orthorhombic SrAu2SnS4 (space group I222) | HSE06 | V/N 26.6 Å^3/atom
tetragonal BaMnP (space group P4/nmm) | PBEsol | V/N 24.1 Å^3/atom